Simulation summary

With PBE+rVV10L, we obtain for a LaB12(001) slab (Fm-3m, cubic) (7.6 Å thick) a workfunction of 4.71 eV.